Calculated properties

formula	symmetry	case	theory	result
CsZnSb	P2₁/c, No. 14	-	hybrid DFT (HSE06)	theoretical minimum direct band gap 1.34 eV
NaBe₂As₂	I4/mmm, No. 139	wavelength: 633, thickness: 10	DFT (PBEsol)	CIELAB a* 17; b* value 50; chroma √(a*² + b*²) 53; solar absorptance αs (flat surface) 43 %; visible light transmission (VLT) at 10 nm film thickness 81 %; width of the photon-energy interval showing hyperbolic behaviour 2.00 eV